Computed values

formula; symmetry; case; theory; remark; result; observed
2H-MoTe2; P63/mmc; -2% uniaxial strain along [11-20]; vdW-DF-cx; -; calculated band gap 0.73 eV; unstrained MoTe2 (P63/mmc): band gap 1.0 eV (indirect, bulk)
GeSi2N4; Pm, #6; -1.2% equibiaxial strain in (100); r2SCAN+rVV10; -; calculated band gap 4.52 eV; -
Heusler-type trimanganese silicide; -; -; DFT-PBEsol; doubtful; magnetic moment 0.27 μB per atom; -
YSc2Al2N5; R3m, #160; -; DFT (LDA); doubtful: the gap is so narrow that the bands may be inverted; electron effective mass 0.31 electron masses; -
Gd3CSb; Pm-3m, #221; -; DFT-PBE; doubtful; "density of states within about 0.2 eV of the Fermi level 0.879 states/eV per atom; spin polarisation near the Fermi level -31.76 %"; -
MnCo2; P-3m1; -; PET-OMAD-S (machine-learned potential); without LO-TO splitting; highest zone-center phonon 320 cm⁻¹; -
ordered Ta1.5Nb1.5Si; R32, #155; -; LAK; doubtful: it includes the strain energy of another functional's geometry; formation energy -0.26 eV per atom; -
LiCaN; Pnma, #62; (001) plane strained biaxially by +2%, remaining dimensions unchanged; vdW-DF; -; calculated smallest direct gap 1.385 eV; -